Simulation summary

| Crystal | Space group | Theory | Result |
|---|---|---|---|
| CeNBr | P4/nmm | r2SCAN+rVV10 | bromine electric field gradient (Vzz) -4.00 ×10²¹ V/m²; Br quadrupolar asymmetry parameter ηQ 0.00; absolute value of the nuclear quadrupole coupling constant of bromine 29.8 MHz; maximum bromine nuclear quadrupole resonance (NQR) frequency 14.9 MHz |
| EuRh3B2 | P6/mmm | DFT-r2SCAN | boron electric field gradient (Vzz) 0.15 ×10²¹ V/m²; B quadrupolar asymmetry parameter ηQ 0.00; absolute value of the nuclear quadrupole coupling constant of boron 0.146 MHz; maximum boron nuclear quadrupole resonance (NQR) frequency 0.073 MHz |
| SrBi2IrO6 | P2_1/c | DFT-r2SCAN | strontium electric field gradient (Vzz) -11.9 ×10²¹ V/m²; Sr quadrupolar asymmetry parameter ηQ 0.45; absolute value of the nuclear quadrupole coupling constant of strontium 88.1 MHz; maximum strontium nuclear quadrupole resonance (NQR) frequency 14.4 MHz; bismuth electric field gradient (Vzz) -39.0 ×10²¹ V/m²; Bi quadrupolar asymmetry parameter ηQ 0.84 |
| Ba2Ac2Fe4O11 | Cmmm | r2SCAN+U | barium electric field gradient (Vzz) 6.69 ×10²¹ V/m²; Ba quadrupolar asymmetry parameter ηQ 0.87; absolute value of the nuclear quadrupole coupling constant of barium 38.2 MHz; maximum barium nuclear quadrupole resonance (NQR) frequency 21.3 MHz; actinium electric field gradient (Vzz) -13.5 ×10²¹ V/m²; Ac quadrupolar asymmetry parameter ηQ 0.10 |
| SrMgAgGe2 | I-4m2 | DFT-r2SCAN | strontium electric field gradient (Vzz) 1.88 ×10²¹ V/m²; Sr quadrupolar asymmetry parameter ηQ 0.00; absolute value of the nuclear quadrupole coupling constant of strontium 13.8 MHz; maximum strontium nuclear quadrupole resonance (NQR) frequency 2.31 MHz; magnesium electric field gradient (Vzz) -0.83 ×10²¹ V/m²; Mg quadrupolar asymmetry parameter ηQ 0.00 |
| Y3Ag4Al2 | C2/m | DFT-r2SCAN | aluminum electric field gradient (Vzz) 3.12 ×10²¹ V/m²; Al quadrupolar asymmetry parameter ηQ 0.34; absolute value of the nuclear quadrupole coupling constant of aluminum 11.1 MHz; maximum aluminum nuclear quadrupole resonance (NQR) frequency 3.25 MHz |
| CdMnGeCl6 | P4_2nm | r2SCAN+U+rVV10 | germanium electric field gradient (Vzz) -1.37 ×10²¹ V/m²; Ge quadrupolar asymmetry parameter ηQ 0.32; absolute value of the nuclear quadrupole coupling constant of germanium 6.51 MHz; maximum germanium nuclear quadrupole resonance (NQR) frequency 1.08 MHz |
| K2Li2P2O7 | C2/c | DFT-r2SCAN | potassium electric field gradient (Vzz) 1.99 ×10²¹ V/m²; K quadrupolar asymmetry parameter ηQ 0.76; absolute value of the nuclear quadrupole coupling constant of potassium 2.91 MHz; maximum potassium nuclear quadrupole resonance (NQR) frequency 1.59 MHz; lithium electric field gradient (Vzz) -0.096 ×10²¹ V/m²; Li quadrupolar asymmetry parameter ηQ 0.16 |
| Zn3MnSe4 | P-43m | DFT-r2SCAN | zinc electric field gradient (Vzz) -1.26 ×10²¹ V/m²; Zn quadrupolar asymmetry parameter ηQ 0.01; absolute value of the nuclear quadrupole coupling constant of zinc 3.72 MHz; maximum zinc nuclear quadrupole resonance (NQR) frequency 1.12 MHz; manganese electric field gradient (Vzz) 0.017 ×10²¹ V/m²; Mn quadrupolar asymmetry parameter ηQ 0.00 |
| K2PtCl6-type thallium zirconium chloride | - | r2SCAN+rVV10 | thallium electric field gradient (Vzz) 0.00 ×10²¹ V/m²; zirconium electric field gradient (Vzz) 0.00 ×10²¹ V/m²; chlorine electric field gradient (Vzz) 2.69 ×10²¹ V/m²; Cl quadrupolar asymmetry parameter ηQ 0.00; absolute value of the nuclear quadrupole coupling constant of chlorine 5.32 MHz; maximum chlorine nuclear quadrupole resonance (NQR) frequency 2.66 MHz |
| CaPd5Si3 | Pnma | DFT-r2SCAN | calcium electric field gradient (Vzz) 0.92 ×10²¹ V/m²; Ca quadrupolar asymmetry parameter ηQ 0.71; absolute value of the nuclear quadrupole coupling constant of calcium 0.905 MHz; maximum calcium nuclear quadrupole resonance (NQR) frequency 0.184 MHz |
| ThSnI6 | P-31c | r2SCAN+rVV10 | thorium electric field gradient (Vzz) 0.24 ×10²¹ V/m²; Th quadrupolar asymmetry parameter ηQ 0.00; absolute value of the nuclear quadrupole coupling constant of thorium 18.4 MHz; maximum thorium nuclear quadrupole resonance (NQR) frequency 5.51 MHz; tin electric field gradient (Vzz) 0.29 ×10²¹ V/m²; Sn quadrupolar asymmetry parameter ηQ 0.00 |
| BaAgTe2S4 | I-42m | r2SCAN+rVV10 | silver electric field gradient (Vzz) 0.72 ×10²¹ V/m²; Ag quadrupolar asymmetry parameter ηQ 0.00; barium electric field gradient (Vzz) -3.63 ×10²¹ V/m²; Ba quadrupolar asymmetry parameter ηQ 0.00; absolute value of the nuclear quadrupole coupling constant of barium 20.7 MHz; maximum barium nuclear quadrupole resonance (NQR) frequency 10.3 MHz |
| SrTiO3 (strontium titanate) | Imma | DFT-r2SCAN | strontium electric field gradient (Vzz) -0.53 ×10²¹ V/m²; Sr quadrupolar asymmetry parameter ηQ 0.47; absolute value of the nuclear quadrupole coupling constant of strontium 3.91 MHz; maximum strontium nuclear quadrupole resonance (NQR) frequency 0.640 MHz; titanium electric field gradient (Vzz) 0.089 ×10²¹ V/m²; Ti quadrupolar asymmetry parameter ηQ 0.14 |
| Rb3CaCd2F9 | P-3m1 | DFT-r2SCAN | calcium electric field gradient (Vzz) -0.091 ×10²¹ V/m²; Ca quadrupolar asymmetry parameter ηQ 0.00; absolute value of the nuclear quadrupole coupling constant of calcium 0.089 MHz; maximum calcium nuclear quadrupole resonance (NQR) frequency 0.019 MHz; cadmium electric field gradient (Vzz) 0.096 ×10²¹ V/m²; Cd quadrupolar asymmetry parameter ηQ 0.00 |
| Sc4Ir2Ga | R-3m | DFT-r2SCAN | gallium electric field gradient (Vzz) -1.43 ×10²¹ V/m²; Ga quadrupolar asymmetry parameter ηQ 0.00; absolute value of the nuclear quadrupole coupling constant of gallium 5.92 MHz; maximum gallium nuclear quadrupole resonance (NQR) frequency 2.96 MHz |